We ran r2SCAN+rVV10 on a free-standing (100) slab of polar orthorhombic (Pca21) ZrO$_2$ with 5 cation layers (polar axis c, bare) (remark: this method missed its lab check; it may have no barrier to the lower form; only metastable) and found that its percentage change from bulk in the separation of cation layers 1 and 2 (labelled from the surface inwards, mean of upper and lower faces) is 1.3 % and its percentage change from bulk in the separation of cation layers 2 and 3 (labelled from the surface inwards, mean of upper and lower faces) is 1.1 %.
When an H atom (of a hydroxyl; nearest O at 1.016 and 1.57 Å; its O has Ga at 1.91 Å (which has 3 O), In at 2.31 Å (6 O), In at 2.44 Å (5 O)) at interstitial H (charge -1; as a hydroxyl; nearest metals Ga at 2.3 Å, Ga at 2.6 Å, In at 2.9 Å, Ga at 2.9 Å and Zn at 3.0 Å) in amorphous InGaZnO4 (cooled at 270 K/ps) is calculated with r2SCAN (remark: such values missed their lab check, which had only other elements; a learned potential made the glass; metals trap two of the electrons, and in HSE06 such forms are almost never as stable as charge +1; includes a lasting rearrangement of the glass), the ²H QCC (C_Q) is 0.165 MHz and the EFG asymmetry parameter η is 0.11.
We ran transition-state theory on HSE06-D3(BJ)//r2SCAN+rVV10 on the reaction SiHCl3(g) + H* → SiHCl2* + HCl(g) (exchange with a surface group; the two bonds swap partners) at a surface Si atom that is rebonded to a step on H-covered Si(001)-2×1 with rebonded SB steps (4.73 nm² cell) (remark: not checked against measurements) and found that its base-10 logarithm of the per-site rate (s⁻¹, per free site) of barrier crossing from the gas at 1 Torr and 400 °C is -8.5, its base-10 logarithm of the per-site rate (s⁻¹, per free site) of barrier crossing from the gas at 1 Torr and 600 °C is -5.9, its base-10 logarithm of the per-site rate (s⁻¹, per free site) of barrier crossing from the gas at 1 Torr and 800 °C is -4.3, its base-10 logarithm of the per-site rate (s⁻¹, per free site) of barrier crossing from the gas at 1 Torr and 1000 °C is -3.2, its log10 k$_{ads}$→TS (k in s⁻¹) at 400 °C is -0.6 and its log10 k$_{ads}$→TS (k in s⁻¹) at 600 °C is 2.5.
When the Pt(111)/w-Al$_{0.67}$Sc$_{0.33}$N(0001)/Pt(111) capacitor in short circuit (8 cation planes thick, ordered alloy with zigzag chains of the rarer cation, fcc Pt strained to fit the film, single domain, with 1 N added for each outermost cation at its top interface, polarized away from the top interface) is calculated with TASK on r2SCAN+rVV10 geometries (remark: the same calculation in HSE06 missed its lab check; an interface reacted), the E$_C$ − E$_F$ at the interface that the polarisation points away from is 2.78 eV, the electron barrier height for polarization directed toward the interface is 2.63 eV, the E$_F$ − E$_V$ at the interface that the polarisation points away from is 1.13 eV and the hole Schottky barrier height with polarization pointing toward the interface is 1.29 eV.
When the reaction [C2H4S2]H* + Ru(EtCp)2 → [C2H4S2]Ru(EtCp)* + EtCpH (Ru(EtCp)2 = bis(ethylcyclopentadienyl)ruthenium) at a full inhibitor layer of 1,2-ethanedithiol (bound by ethanedithiol → C2H5S2* + ½ H2; 3.2 per nm²) on pristine Ru(0001) (1.57 nm² cell) is calculated with r2SCAN+rVV10, the Bader atomic charge of the S atom taking part in the reaction, at the transition state is -0.20 e, the Bader atomic charge of the H atom taking part in the reaction, at the transition state is 0.17 e, the Bader atomic charge of the Ru atom taking part in the reaction, at the transition state is 0.67 e and the Bader atomic charge of the C atom taking part in the reaction, at the transition state is -0.13 e.
When perovskite SmScO3 (stress-free, space group Pnma, pseudocubic axes a ≤ b ≤ c, single domain at 0 K and fixed strain) is calculated with PBEsol, the lowest principal static dielectric constant is 22.6, the intermediate principal component of the diagonalized static dielectric tensor is 26.3 and the static relative permittivity ε$_r$ (maximum principal value) is 26.6.
When the gas-phase reaction SiH3(NiPr2) + HF → SiH3F + HNiPr2 is calculated with transition-state theory on r2SCAN-D4//PBE0-D3(BJ) (remark: not checked against measurements; the barrier from the reactants' complex may be much higher), the log10 of the pseudo-first-order rate coefficient (s⁻¹) at 200 °C under 100 Pa of the co-reactant is 1.9, the log10 of the pseudo-first-order rate coefficient (s⁻¹) at 300 °C under 100 Pa of the co-reactant is 1.9 and the log10 of the pseudo-first-order rate coefficient (s⁻¹) at 400 °C under 100 Pa of the co-reactant is 1.9.
We ran r2SCAN on an added Li atom in a-ZrSiO$_4$ (charge +1, mean over cells' lowest sites) (remark: a learned potential made the glass) and found that its atoms-in-molecules (AIM) charge on Li is 0.92 e and its total spin moment M$_{tot}$ is 0 μB.
We ran PBEsol on anatase TiO2 with 2 Ga for Ti and 2 Sb for Ti in 8 formula units (lowest arrangement found, stress-free, space group P2, the ideal anatase cell's axes a ≤ b) (remark: the same calculation in PBEsol on the r2SCAN+rVV10 structure missed its lab check) and found that its electronic contribution to the permittivity along a is 5.13, its ε$_∞$ along b is 5.13 and its clamped-ion dielectric constant in the c direction is 5.18.
When the gas-phase DI process e⁻ + Co(CO)$_2$(NO)(NH$_3$) → 2e⁻ + Co(CO)$_2$(NH$_3$)⁺ + NO is calculated with PBE0-D3(BJ)//ωB97X-D3(BJ) (remark: not checked against measurements), the thermochemical threshold E$_{th}$(0 K) is 7.83 eV.
We ran r2SCAN on an O atom (bonded to 2 In, 1 Ga and 1 Zn; 3.20 Å from the defect) at an O vacancy holding two H (charge +2; as one H on metal and a hydroxyl; the missing O was bonded to 1 In, 1 Ga and 2 Zn; nearest metals In at 1.8 Å, Zn at 2.0 Å, Zn at 2.2 Å, Ga at 2.4 Å and Zn at 3.6 Å) in amorphous In-Ga-Zn-O (In:Ga:Zn = 2:1:1) (remark: not checked against measurements; a learned potential made the glass; without the cell's charged background, about 0.2 eV higher per unit of positive charge; with the core hole its sign may differ) and found that its initial-state chemical shift of the O 1s binding energy from its mean in the defect-free film is 0.58 eV and its initial-state ΔBE(O 1s) vs. the same atom without the defect is 0.21 eV.
We ran rev-vdW-DF2 on r2SCAN+rVV10 geometries on one H2 molecule in amorphous HfO2 (at one cell's lowest site, centred 1.44 Å from the nearest atom of the undisturbed glass, closest contact H to O 1.88 Å) (remark: not checked against measurements; a learned potential made the glass; bonds of the glass change; for the intact gas, which may also react with the glass) and found that its solution energy E$_{sol}$ (gas-phase reference, negative = bound) is 0.83 eV.